DFT results

- HfTa₂C₃ (P3̄m1, no. 164): MS1 formation energy -0.48 eV/atom
- In₂BNSb₂ (Cm, no. 8): DFT-LDA formation energy 0.01 eV/atom
- NaSnAs (R3m, no. 160): DFT-LDA formation energy -0.31 eV/atom
- KH₄WNS₄ (I4̄, no. 82): rev-vdW-DF2 formation energy -0.64 eV/atom
- SrLaCu₂P₂ (P3̄m1, no. 164): HSE06 hybrid DFT (remark: doubtful: it includes the strain energy of another functional's geometry) formation energy -1.03 eV/atom
- ordered InP₀.₅Sb₀.₅ (Pmc2₁, no. 26): HSE06 hybrid DFT formation energy -0.24 eV/atom
- ordered PbS₀.₇₅Te₀.₂₅ (C2/m, no. 12): DFT-LDA (remark: doubtful: it includes the strain energy of another functional's geometry) formation energy -0.51 eV/atom
- AuCu₄Pd (F4̄3m, no. 216): r2SCAN+SOC formation energy -0.04 eV/atom